r2SCAN gives ZrCrSi [P-62m] (no spin) a calculated energy band gap of 0.00 eV. r²SCAN+DMFT on the frontier bands at 600 K predicts that MoOBr2 [Immm] (bands: r2scan, kelvin: 600) has an instantaneous local moment √⟨m_z²⟩ from DMFT for the frontier bands of 1.27 Bohr magnetons. r²SCAN+rVV10 gives Au2SbV [P2_1/m] a ρ_calc of 12.43 g/cm³, an E_compound − E_competing phases of 94 meV atom⁻¹, an E_coh per atom of 3.89 eV/atom and an electronic density of states at the Fermi level N(E_F) of 0.43 per eV per atom. r2SCAN predicts that BReTa [Pmma] has a magnetic moment per atom of 0.00 μB/atom.